DFT results

* MgNb2O4 [Imm2, No. 44]: r²SCAN, from the elastic constants longitudinal sound speed of a polycrystal 7.61 km/s, shear sound speed of a polycrystal 4.56 km/s, Debye temperature from the elastic constants 665 K
* CsPbSb [Imm2, No. 44]: r²SCAN+rVV10, from the elastic constants longitudinal sound speed of a polycrystal 2.01 km/s, shear sound speed of a polycrystal 1.17 km/s, Debye temperature from the elastic constants 112 K
* KScOF2 [P4/mmm, No. 123]: r²SCAN, from the elastic constants longitudinal sound speed of a polycrystal 7.47 km/s, shear sound speed of a polycrystal 4.34 km/s, Debye temperature from the elastic constants 582 K
* Li2RhAs [F-43m, No. 216]: r²SCAN, from the elastic constants longitudinal sound speed of a polycrystal 4.93 km/s, shear sound speed of a polycrystal 2.44 km/s, Debye temperature from the elastic constants 332 K
* Co2UO6 [P-31m, No. 162]: r²SCAN, from the elastic constants longitudinal sound speed of a polycrystal 6.73 km/s, shear sound speed of a polycrystal 3.38 km/s, Debye temperature from the elastic constants 515 K
* BiAuO3 [Pnma, No. 62]: r²SCAN, from the elastic constants longitudinal sound speed of a polycrystal 3.01 km/s, shear sound speed of a polycrystal 1.77 km/s, Debye temperature from the elastic constants 225 K
* 1T-Li2NiO2: r²SCAN, from the elastic constants longitudinal sound speed of a polycrystal 7.53 km/s, shear sound speed of a polycrystal 4.40 km/s, Debye temperature from the elastic constants 715 K
* Cu2BeSiSe4 [I-4]: r²SCAN, from the elastic constants longitudinal sound speed of a polycrystal 5.01 km/s, shear sound speed of a polycrystal 2.76 km/s, Debye temperature from the elastic constants 336 K